Computed values

tetragonal YBa2O4 (space group #139) was studied in r²SCAN, where its energy of formation equals -2.90 eV per atom.
Ga5N4Sb (space group Imm2) was studied in LDA (remark: doubtful: it includes the strain energy of another functional's geometry), where its energy of formation equals -0.43 eV per atom.
Within PBEsol, MgLa2Y (space group P4mm) is found to have an energy of formation of -0.04 eV per atom.
tetragonal SnHgCuNaS4 (space group #82) was studied in PBEsol, where its energy of formation equals -0.49 eV per atom.
Within MS0, tetragonal Al4Cu5Ta (space group #123) is found to have an energy of formation of -0.23 eV per atom.
Within PBEsol, tetragonal AlYO2S (space group #99) is found to have an energy of formation of -2.89 eV per atom.
monoclinic CdPbBr2I2 (space group #12) was studied in rVV10, where its energy of formation equals -1.04 eV per atom.
Within vdW-DF-C09, monoclinic ordered TiS1.5Se0.5 (space group #12) (remark: doubtful: it includes the strain energy of another functional's geometry) is found to have an energy of formation of -1.52 eV per atom.